Calculated properties

Crystal & Space group & System & Method & DOS near EF (about ±0.2 eV) [states/eV per atom] \\
\hline
(110) ZnPdMg2 surface & P4/mmm & thickness t = 9.1 Å & GGA-PBEsol & 0.398 \\
Al2Cd & - & film, in (100) orientation,, ~7 Å slab cut parallel to the {110} planes of the cubic parent structure & GGA-PBEsol & 0.410 \\